[vdW-DF] AlInO3 [Imma, orthorhombic]: volume = 10.7 Å³/atom
[EAM (force field)] Cu2AgCo [P4/mmm, tetragonal]: volume = 13.4 Å³/atom